Simulation summary

Q: What does r²SCAN give for an extra nickel atom in porous organosilicate glass (SiCOH) with a 2:3 methyl-to-Si ratio (net charge -1, mean of per-cell minimum-energy sites) (remark: this method missed its lab check; the glass is a bond-switching model)?
A: The distance from Ni to its nearest atom is 1.78 Å.

Task: estimate the r²SCAN result for interstitial Ni at the 90° Shockley partial in Ge (Fd-3m) (Burgers vector 1/6⟨112⟩, line along ⟨110⟩, glide plane (111), core structure: glide set, with the double-period reconstruction, one defect per 16.1 Å of line).
Answer: distance from Ni to its nearest atom (in the bulk, charge 0) 2.40 Å, Löwdin charge of Ni (in the bulk, charge 0) 0.49 e and relaxation volume (in the bulk, charge 0) 7.5 Å³

Q: What does r²SCAN give for an Ni atom inserted into amorphous ZrO$_{2}$ (net charge +1, mean of per-cell minimum-energy sites) (remark: this method missed its lab check; a learned potential made the glass)?
A: The distance from Ni to its nearest atom is 1.93 Å.